Simulation summary

Task: estimate the MACE-MPA-0 (machine-learned potential) result for Sr<sub>2</sub>PbC<sub>3</sub>O<sub>9</sub> (space group #5).
Answer: atomic volume 15.0 Å^3/atom

Task: estimate the DFT-r2SCAN result for Rb<sub>2</sub>SrZn<sub>2</sub>S<sub>4</sub> (space group #12).
Answer: atomic volume 26.6 Å^3/atom

Q: What does DFT-r2SCAN give for LaNi<sub>2</sub>Ga (space group #194)?
A: The atomic volume is 18.2 Å^3/atom.

Q: What does DFT-r2SCAN give for K<sub>2</sub>CdGeSe<sub>2</sub>S<sub>2</sub> (space group #5)?
A: The atomic volume is 26.3 Å^3/atom.

Q: What does DFT-r2SCAN give for La<sub>4</sub>Rh<sub>4</sub>InGa (space group #12)?
A: The atomic volume is 22.7 Å^3/atom.

Q: What does DFT-PBEsol give for Mg2GaAlIn2O8 (space group #8)?
A: The atomic volume is 11.3 Å^3/atom.

Q: What does MACE-MPA-0 (machine-learned potential) give for IrO<sub>3</sub> (space group #167)?
A: The atomic volume is 11.4 Å^3/atom.

Q: What does DFT-HSE06 give for LaPSe (space group #62)?
A: The atomic volume is 24.7 Å^3/atom.

Q: What does Stillinger-Weber (force field) give for CdHg<sub>2</sub>Zn<sub>2</sub>Se<sub>5</sub> (space group #44)?
A: The atomic volume is 25.8 Å^3/atom.

Task: estimate the DFT-r2SCAN result for ScTi<sub>3</sub>In<sub>3</sub> (space group #176).
Answer: atomic volume 19.9 Å^3/atom

Q: What does MACE-MPA-0 (machine-learned potential) give for Mn2FePtNi4 (space group Cmmm) (remark: doubtful: it relaxed to a cell whose proportions differ from the given one's by over 8%)?
A: The atomic volume is 12.3 Å^3/atom.

Q: What does DFT-HSE06 give for LaTaN<sub>2</sub>O (space group #69)?
A: The atomic volume is 13.0 Å^3/atom.